Calculated properties

[PET-OMat-S (machine-learned potential)] BaSrH3I (No. 12): compression modulus = 29 GPa
[WC] yttrium lithium oxide YLiO2 (No. 166): computed smallest direct gap = 3.449 eV
[PET-OMat-S (machine-learned potential)] cesium gold telluride CsAuTe3 (No. 15): Debye temperature from elastic wave velocities = 99.52 K
[r2SCAN] CoAlSi (P21/m), at 9 GPa: minimum optical phonon frequency ω_min at the Γ point (imaginary modes negative) = 196.2 1/cm
[evGW0@r²SCAN] KCaI2Br (No. 1), +1% (001) biaxial strain: computed band-gap energy = 6.56 eV
[PBEsol] Ir6Zn3ZrAl2 intermetallic (No. 71), -0.75% (100) biaxial strain: V/N = 13.9 A^3/atom
[PBEsol] Ba3Sr3Se2Te4 (C2): V/N = 36.9 A^3/atom
[r2SCAN] aluminum tantalum oxide AlTaO4 (No. 65), in the GaTaO4 lattice: ⟨dNN⟩ = 1.979 angstrom, average Al-site bond length (6 nearest neighbors) = 1.978 angstrom
[PET-OMAD-S (machine-learned potential)] hafnium tantalum zirconium silicide HfTaZrSi6 (No. 3): heat of formation = -0.60 eV/atom
[r2SCAN] SrOF (No. 12) (remark: without LO-TO splitting): highest phonon wavenumber at q = 0 (without LO–TO splitting) = 878 1/cm
[PBEsol] Zn2HgAsI3 (Pm), +1.6% biaxial strain in the (010) plane: computed smallest direct gap = 0.620 eV
[PET-OMat-S+D3(BJ) (machine-learned potential)] BaSrAl4S4Se4 (C222): arithmetic mean of the Voigt and Reuss shear moduli = 20.95 GPa, VRH-averaged elastic modulus E = 52.53 GPa, largest normal-mode wavenumber at the simulation cell's Brillouin-zone center = 478.6 1/cm, mixing energy relative to BaAl2S2Se2 and SrAl2S2Se2 in the Cccm structure = 3.186 meV/atom, Hill-averaged Poisson ratio = 0.254, vL (polycrystal) = 4.211 km s⁻¹
[OFR2] cesium potassium gold fluoride Cs2KAuF6 (No. 225): V/N = 19.5 A^3/atom
[HSE06] IrCo7 intermetallic (No. 225), in the IrRh7 lattice: average DOS within approximately ±0.2 eV of the Fermi level = 0.281 states/eV per atom, electron spin polarization in an energy window around EF = -32.97 %, highest spin magnetic moment among all atomic sites = 2.215 μB
[r2SCAN] B2 CoAl (No. 221), strained +2.4% in shear between [110] and [001]: minimum optical phonon frequency ω_min at the Γ point (imaginary modes negative) = 331.1 1/cm
[HLE16] Mg2Zn5STe6 (No. 160): electron effective mass = 0.30 m_e
[HSE06] Zn7S3Te4 (No. 44), strained +4.5% in shear between [001] and [100]: computed band-gap energy = 1.53 eV
[LDA] CsAgTe (P-6m2): electron effective mass = 0.09 m_e
[HSE06+D3(BJ)] tin zirconium selenide Sn2ZrSe6 (No. 148): heat of formation = -0.73 eV/atom
[PBEsol] Ba2SH2 (No. 164): heat of formation = -1.15 eV/atom
[PBEsol] Nb2Mo3 (R-3m), at 2 GPa: V/N = 16.0 A^3/atom
[PET-MAD-S 1.6 (machine-learned potential)] NbRuRhAl intermetallic (No. 99): heat of formation = -0.67 eV/atom
[HSE06] Cs2Rb2OIBr (No. 107): computed band-gap energy = 2.21 eV
[PBEsol] KIF6 (No. 148) (remark: doubtful: two programs disagree under PBEsol): V/N = 16.4 A^3/atom
[PET-OMAD-S (machine-learned potential)] Ir2Si (Fm-3m): compression modulus = 268 GPa
[LDA] Ni2CuGa intermetallic (No. 119), in the Ni2CuAl lattice: magnetic moment per atom = 0.00 Bohr magnetons per atom
[r2SCAN] SnGe2Si3N8 (No. 166): hole eff. mass (directional harmonic avg.) = 1.166 m_e
[r²SCAN-L] lithium palladium antimonide Li2PdSb (No. 216): computed band-gap energy = 0.00 eV
[optB86b-vdW] Sr2SSe (No. 123), -1.5% (110) biaxial strain: V/N = 28.0 A^3/atom
[BEEF-vdW] MgCdSSe (No. 25), -0.8% (010) biaxial strain: V/N = 26.5 A^3/atom
[r2SCAN] Cs2HgClBr3 (Immm), -1% biaxial strain in the (100) plane: a-axis lattice constant = 5.567 angstrom, unit cell dimension b = 5.558 angstrom, c = 17.38 angstrom, D_calc = 4.580 g/cc, ⟨dNN⟩ = 2.995 angstrom, shortest Cl–neighbor distance in the first coordination shell = 2.784 angstrom
[AM05] Al3Rh2 (P-3m1): heat of formation = -0.76 eV/atom